Simulation summary

| Compound | Space group | System | Functional | Seebeck coefficient at 900 K (doping 1e+18 per cm³) [μV/K] | Seebeck coefficient at 900 K (doping 1e+19 per cm³) [μV/K] | Seebeck coefficient at 900 K (doping 1e+20 per cm³) [μV/K] | Seebeck coefficient at 900 K (doping 1e+21 per cm³) [μV/K] |
|---|---|---|---|---|---|---|---|
| Rb2Al2Sb2O7 | P-3m1 | holes | HSE06 + SOC | 820 | 622 | 424 | 226 |